## HfZrSiO6 (P2, No. 3), +1.5% strain applied along the [010] axis
PBEsol results
electron effective mass m*: 0.61 m_e

## CsTlBrF2 (Imm2), +2% uniaxial strain along [001]
HSE06@PBE results
remark: doubtful: the step to a band edge, which was taken from another method's bands, may not hold here
theoretical lowest direct band-gap energy E_dir: 3.469 eV

## AgRb2SbI6 (P4/mmm, No. 123)
HSE06+D3(BJ) results
theoretical band-gap energy: 0.00 eV

## HfO2 (P4_2/nmc, No. 137), +3% strain applied along the [001] axis
PBEsol results
lowest optical-branch frequency at the BZ center (negative for an imaginary mode): 63.58 cm^-1
mean high-frequency relative permittivity: 5.074
measured: unstrained HfO2 (phase not stated): electronic permittivity 4 (from refractive index squared)